Calculations on holes in Sr3Ga2N4 in C2/c with r2SCAN + SOC yield a thermoelectric power (TEP) at 900 K with doping of 1e+18 per cubic centimetre of 722 μV/K, a thermoelectric power (TEP) at 900 K with doping of 1e+19 per cubic centimetre of 524 μV/K, a thermoelectric power (TEP) at 900 K with doping of 1e+20 per cubic centimetre of 330 μV/K and a thermoelectric power (TEP) at 900 K with doping of 1e+21 per cubic centimetre of 159 μV/K.
Calculations on CaTaF7 in P21/m with DFT-r2SCAN yield an rms displacement of Ca along the a axis at 298 K of 0.108 Å, a root-mean-square displacement of calcium atoms along b at 298 K of 0.114 Å, an rms displacement of Ca along c at 298 K of 0.094 Å, an rms displacement of Ta along the a axis at 298 K of 0.079 Å, a root-mean-square displacement of tantalum atoms along b at 298 K of 0.092 Å and an rms displacement of Ta along c at 298 K of 0.077 Å.